Simulation summary

When a C atom (bonded to H and 2 C, and to Si of the surface) of adsorbed MgCp2 (with a ligand detached from its metal) on clean NiSi(010) (Pnma setting, b the shortest axis) (adsorbed at a surface density of 0.89 × 10¹⁴ per cm²) is calculated with PBEsol ΔSCF on r2SCAN+rVV10 geometries (remark: not checked against measurements; the thin slab distorts; the surface is metastable, as it has a lower form; partly dissociated, with a bond stretched by over 18%; at best metastable, as a reacted form is lower), the core-level C 1s binding-energy shift (relative to C bonded to H, 2 C and Mg in gaseous MgCp2, after adding the adsorbate-free surface's work function) is -0.90 eV.

We ran HSE06 ΔSCF on r2SCAN+rVV10 geometries on a C atom (bonded to H and 2 C; one of 2 alike) of intact adsorbed thiophene on bare monoclinic HfO2(-111) (coverage 0.76 per nm²) (remark: not checked against measurements) and found that its core-level C 1s binding-energy shift (relative to C bonded to H and 2 C in gaseous thiophene) is -0.13 eV.

When a C atom (in C11H24N3Zr; bonded to 3 H and N; one of 6 alike) of reacted ZrCp(NMe2)3 (turned into C11H24N3Zr (with H from the slab, on O)) on OH-terminated amorphous Al2O3 (7.2 OH nm⁻²) (adsorbed at a surface density of 0.45 × 10¹⁴ per cm²) is calculated with r2SCAN ΔSCF on r2SCAN+rVV10 geometries (remark: not checked against measurements; one small patch, and a learned potential made the glass; the surface is metastable, as it has a lower form; other products may be lower), the C 1s binding energy shift with respect to C bound to 3 H and one N in gas-phase CpZr(NMe2)3 is 0.01 eV, the initial-state part of the C 1s shift (relative to C bonded to 3 H and N in gaseous ZrCp(NMe2)3) is 0.65 eV and the ΔEFS(C 1s) relative to C bonded to 3 H and N in gaseous CpZr(NMe2)3 is -0.64 eV.

When a C atom (bonded to O and 2 C, and to Co of the surface; one of 2 alike) of intact adsorbed acetylacetone (enol) on bare Co(0001) slab (adsorbed at a surface density of 1.19 × 10¹⁴ per cm²) is calculated with PBEsol ΔSCF on r2SCAN+rVV10 geometries (remark: not checked against measurements), the core-level C 1s binding-energy shift (relative to C bonded to O and 2 C in gaseous Hacac, C-O 1.25 Å, C-C 1.43 to 1.50 Å, after adding the adsorbate-free surface's work function) is -2.19 eV.

We ran PBEsol ΔSCF on r2SCAN+rVV10 geometries on a C atom (in C6H5S; bonded to H and 2 C, and to Mo of the surface; C-C 1.43 to 1.44 Å, C-surface Mo 2.55 Å; one of 2 alike) of reacted PhSH (split into C6H5S (on Mo) and H (on Mo)) on bare Mo(110) (coverage 0.89 per nm²) (remark: not checked against measurements; other products may be lower) and found that its core-level C 1s binding-energy shift (relative to C bonded to H and 2 C in gaseous PhSH, C-C 1.39 to 1.40 Å, after adding the adsorbate-free surface's work function) is -0.85 eV.

When a C atom (bonded to 3 H and N; one of 4 alike) of intact adsorbed SiH2(NMe2)2 on Ir(111), with a quarter layer of O in fcc hollows (2×2) (coverage 0.98 per nm²) is calculated with r2SCAN ΔSCF on r2SCAN+rVV10 geometries (remark: not checked against measurements; at best metastable, as a reacted form is lower), the core-level C 1s binding-energy shift (relative to C bonded to 3 H and N in gaseous SiH2(NMe2)2, after adding the adsorbate-free surface's work function) is -0.28 eV, the initial-state part of the C 1s shift (relative to C bonded to 3 H and N in gaseous SiH2(NMe2)2, after adding the adsorbate-free surface's work function) is 1.46 eV and the final-state (screening) part of the C 1s shift (relative to C bonded to 3 H and N in gaseous SiH2(NMe2)2, after adding the adsorbate-free surface's work function) is -1.74 eV.

We ran r2SCAN ΔSCF on HSE06 geometries on a C atom (bonded to 1 H at 1.11 Å and 3 Si at 1.88 to 1.91 Å; bonded to the added H; 0.6 Å into the 4H-SiC from the interface at the Si face (0001) of 4H-SiC) at Al on Si's site with added H (charge 0; 1.5 Å into the 4H-SiC from the interface at the Si face (0001) of 4H-SiC) in a stack of 4H-SiC with a nitrided SiO2 dielectric on its polar faces (remark: atoms' shifts narrowly missed their lab check; one small model of the interface) and found that its ΔBE(C 1s) vs. the interior average of defect-free 4H-SiC is 0.71 eV.

When a C atom (bonded to 3 H and C; one of 6 alike) of intact adsorbed 2,2,6,6-tetramethyl-3,5-heptanedione (enol) on bare Ru(0001) (coverage 0.63 per nm²) is calculated with PBEsol ΔSCF on r2SCAN+rVV10 geometries (remark: not checked against measurements), the core-level C 1s binding-energy shift (relative to C bonded to 3 H and C in gaseous Hthd, a mean over 6 such atoms, after adding the adsorbate-free surface's work function) is -1.29 eV.

When a C atom (in C5H5MgO3; bonded to H and 2 C; C-C 1.34 to 1.47 Å) of the adsorbed product of the step O-Mg(C5H5)* + O3 → O-Mg(C5H5O3)* (earlier: MgCp2 binds at O-H and loses Cp as CpH) on SiO2(101) (α-cristobalite, single SiOH: 4.9 nm⁻²) (adsorbed at a surface density of 0.61 × 10¹⁴ per cm²) is calculated with PBEsol ΔSCF on r2SCAN+rVV10 geometries (remark: not checked against measurements; the product may have lower forms), the C 1s binding energy minus that of C bonded to H, 2 C and Mg in gaseous MgCp2 is -0.58 eV.

We ran RPBE ΔSCF on r2SCAN+rVV10 geometries on a C atom (bonded to H and 2 C; one of 3 alike) of intact adsorbed (benzene)(1,3-cyclohexadiene)ruthenium on clean TiN(100) (adsorbed at a surface density of 0.86 × 10¹⁴ per cm²) (remark: not checked against measurements; partly dissociated, with a bond stretched by over 18%) and found that its core-level C 1s binding-energy shift (relative to C bonded to H, 2 C and Ru in gaseous Ru(C6H6)(chd), a mean over 6 such atoms, after adding the adsorbate-free surface's work function) is -3.37 eV.

When a C atom (in C6H6N; bonded to H and 2 C; one of 5 alike) of the adsorbed product of the step OH* + aniline → NHPh* + H2O on MgO with a hydroxylated (111) face carrying bridging OH at an areal density of 13.1 nm⁻² (adsorbed at a surface density of 1.09 × 10¹⁴ per cm²) is calculated with HSE06 ΔSCF on r2SCAN+rVV10 geometries (remark: not checked against measurements; the product may have lower forms), the core-level C 1s binding-energy shift (relative to C bonded to H and 2 C in gaseous aniline, C-C 1.39 to 1.40 Å) is -2.82 eV.

We ran CCSD(T) with a fixed core hole on r2SCAN+rVV10 geometries on a C atom (bonded to 3 H and C) of gaseous ethylmethylamine (HNEtMe) (in the isolated-molecule limit) and found that its XPS chemical shift of C 1s vs. C bonded to 4 H in CH4(g) is -0.25 eV.